{"formula": "the reactant complex of the gas-phase ligand exchange TiH3F + BH3 → TiH4 + BH2F", "case": "singlet", "xc": "ωB97M-V//ωB97X-D3(BJ)", "remark": "not checked against measurements", "relative enthalpy at 298 K (vs. separated reactants) [kJ mol⁻¹]": -222.4}
{"formula": "amorphous InGaO_x (In/Ga = 3/1)", "case": "O atom (bonded to 3 In; 3.07 Å from the defect) at an O vacancy with one H 3.7 Å away (charge -1; as H on metal; the missing O was bonded to 2 In and 1 Ga; the metals nearest to the vacant site are In at 2.0 Å, In at 2.0 Å, In at 3.4 Å, In at 3.4 Å and In at 3.5 Å)", "xc": "r²SCAN", "remark": "not checked against measurements; a learned potential made the glass; metals trap two of the electrons, and in HSE06 such forms are almost never as stable as charge +1; without the cell's charged background, about 0.2 eV higher per unit of positive charge; with the core hole its sign may differ", "initial-state O 1s core-level shift (CLS) from the mean O binding energy in the defect-free film [eV]": -0.37, "initial-state O 1s core-level binding energy shift relative to the same atom in the defect-free structure [eV]": -0.01}
{"formula": "wet etching of the Si-B bond of SiF₃-BH₃⁻ by HF₂⁻ (cluster model of B-doped silicon)", "case": "3 additional explicit H₂O, etchant at 1 mol L⁻¹, associative reaction path", "xc": "B3LYP-D4/C-PCM", "remark": "this method missed its lab check; continuum solvation is poor at so high a charge", "ΔG at 25 °C from the lower to the upper of the two points defining the ωB97M-V barrier [kJ mol⁻¹]": 125.3}
{"formula": "acetic acid adsorbed on bare tetragonal SrTiO3(001), TiO2-ended", "case": "coverage 0.83 per nm², reacted: split into C2H3O2 (on Ti) and H (on O), 1 O-H bond opened", "xc": "rev-vdW-DF2//r2SCAN+rVV10", "remark": "the real surface's reconstruction is left out; other products may be lower", "adsorption energy with surface reaction, referenced to the gas-phase molecule (exothermic negative) [eV]": -2.08}
{"formula": "α-cristobalite SiO₂(101) with single silanols (one OH per surface Si) at 4.9 per nm²", "case": "reaction O-GaEt2* + O3 → O-GaEt(CH2CH2-OOOH)* (oxidant's insertion; following O-H* + GaEt3 → O-GaEt2* + C2H6; the grafted Ga is bonded to one O and one OH of the surface), lateral cell area of 1.63 nm²", "xc": "RPBE//r2SCAN+rVV10", "remark": "not checked against measurements; a higher saddle may lie on the way; a lower path may exist; an electron probably moves on adsorption; one determinant describes ozone poorly; the surface has already gained unpaired spins", "activation energy with respect to the adsorbed reactant [eV]": 0.81}
{"formula": "P63mc phase of AlN incorporating 1.3×10²¹ O atoms per cm³ in place of 2.78% of its N atoms", "case": "neutral dopants arranged periodically, fixed undoped r2SCAN cell, without spin-orbit interaction", "xc": "r²SCAN", "remark": "not checked against measurements", "shift with doping of the lowest-lying state of the split conduction band minimum (CBM) [eV]": -0.278, "spectral weight of the lowest level of the split conduction band edge [%]": 90, "doping-induced shift of the second-lowest level of the split conduction band edge [eV]": 1.021, "CB-edge spectral weight in the 2nd-lowest split level [%]": 9}
{"formula": "interstitial-type O defect near the boundary of non-crystalline HfO₂ on non-crystalline InGaZnO₄", "case": "interface 1, 1.1 Å into a-InGaZnO₄, bonds to 1 Hf + 1 O + 1 Zn (q = +2) and to 2 In + 1 Zn (q = -2)", "xc": "HSE06", "remark": "one site in one model; a metastable level; includes a wider rearrangement of the stack; the defect moves or rebonds away from this site; not converged with the cell's size; this method missed its lab check", "depth of the (0/-1) defect level below the conduction band edge of amorphous InGaZnO₄ [eV]": 1.47, "(0/-1) charge transition level above the VBM of amorphous HfO₂ [eV]": 0.89, "depth of the (0/-1) defect level below the conduction band edge of amorphous HfO₂ [eV]": 4.66}
{"formula": "amorphous Si₃N₄ surface with 4.3 F/nm² and 4.3 NH/nm²", "case": "etch step (*N)3SiF + HF(g) + HF(g) → (*N)2SiF2 + *NH + HF(g) (HF breaking the Si-N back bond, with a second HF as the proton's relay), Si site with initial bond lengths Si-F 1.58 Å and Si-N 1.73, 1.77, 1.80 Å, breaking the 1.80 Å bond, 1.16 nm² cell", "xc": "transition-state theory on rev-vdW-DF2//r2SCAN+rVV10", "remark": "r2SCAN+rVV10 missed its lab check on barriers; a lower path may exist; its edge-sharing tetrahedra may be unusually reactive; one patch of a glass that a learned potential made; one site of one small amorphous model; the surface is metastable, as it has a lower form", "log10 of the forward rate constant (s⁻¹) at 25 °C, starting from the adsorbed reactant": -11.0, "log10 of the forward rate constant (s⁻¹) at 250 °C, starting from the adsorbed reactant": -1.5, "log10 of the forward rate constant (s⁻¹) at 600 °C, starting from the adsorbed reactant": 3.6}
{"formula": "cleavage of the Si–Ge bond by aqueous F⁻ in the Si(GeH₃)(OH)₂-GeH₃ cluster model of SiGe", "case": "cluster-continuum, 1 added explicit waters, etchant at 1 M, addition–elimination via an adduct", "xc": "ωB97M-V/SMD//B3LYP-D4", "remark": "this method missed its lab check; with so few waters the barrier may be far off; ωB97M-V's barriers for Ge and SiGe are far above those from measured etch rates", "maximum Gibbs energy rise from the reactants or any minimum to a later transition state at 25 °C [kJ mol⁻¹]": 19.1, "decadic logarithm of the Eyring–Polanyi rate per bond in s⁻¹ at 25 °C with etchant at 1 mol dm⁻³": 9.4}
{"formula": "interstitial B at the coincidence interface of B20 CoSi(001) with Ta-terminated WC-type TaN(0001)", "case": "1 solute per 1.54 nm², 8:21 surface unit cell match, twist angle 0°, TaN strain -0.5% and -1.5%", "xc": "RPBE", "remark": "not checked against measurements; an idealized interface, with no sites tried inside the TaN; the interface was relaxed in a higher electronic state", "segregation energy for the energetically preferred site, interstitial solute in bulk CoSi as reference (negative = stable segregation) [eV]": -2.54}
{"formula": "clean (111) surface of aluminum", "case": "band of the antisymmetric Si-C stretch of CH3 bonded to Si (one mode per cell) at the reacting site after the step SiMe3* → SiMe2* + Me* (earlier: SiMe3(NMe2) dissociates at its bond to NMe2), A_cell = 1.1 nm²", "xc": "PBEsol", "remark": "not checked against measurements; the product may have lower forms", "out-of-plane IR intensity per cell [km/mol]": 0.1}
{"formula": "Ru", "sg": "Fm3̄m, #225", "case": "uniaxial strain ⊥ (110), zero transverse strain", "xc": "r²SCAN", "remark": "not checked against measurements; run without spin, though a magnetic state lies lower at the highest stress; in r2SCAN an instability sets in before the peak", "ideal strength with lateral strains fixed at zero (first peak in true stress) [GPa]": 53.7, "critical engineering strain ε_c at peak tensile stress [%]": 21, "ratio of theoretical strength to longitudinal modulus": 0.085}